## electron-impact dissociative attachment of AlF2I gas forming AlF2 and I⁻
ωB97M-V//ωB97X-D3(BJ) results
remark: not checked against measurements
0 K thermochemical threshold energy: 0.54 eV

## indium zinc oxide (amorphous, 5 In per 1 Zn), In atom (bonded to 5 O; 3.69 Å from the defect) at an O vacancy (charge +2; the missing O was bonded to 1 In and 2 Zn; nearest metals In at 2.4 Å, Zn at 2.4 Å, Zn at 2.7 Å, In at 3.6 Å and In at 3.7 Å)
LAK on r2SCAN geometries results
remark: such values missed their lab check, which had only other elements; a learned potential made the glass
¹¹⁵In NMR quadrupolar coupling parameter C_Q: 178 MHz